According to HLE16, tetragonal HgPb₂ZnS₄ (No. 111) has a ⟨ε_∞⟩ of 5.456 and a zero-frequency electronic refractive index (directional average) of 2.336. According to r²SCAN, Pb4SnS4Se (R-3m) (+1% biaxial strain in the (0001) plane) has a lattice parameter a of 4.273 Å, a c-axis length of 51.28 Å, a mass per unit volume of 7.094 g/cm³, a mean nearest-neighbor separation of 2.988 Å, a minimum first-shell distance around Se of 3.072 Å and a longest center-to-vertex distance in the Se coordination polyhedron of 3.072 Å. At the r²SCAN level, tetragonal Ir₂CaAs₂ (No. 139) (lattice fixed to that of SrIr₂As₂) shows a wavenumber of the lowest-lying optical phonon at the Brillouin zone centre (negative if imaginary) of 69.29 cm⁻¹. At the GGA-PBEsol level, SrAg5Zn (I-4m2) shows a formation energy from the elements of -0.15 eV per atom.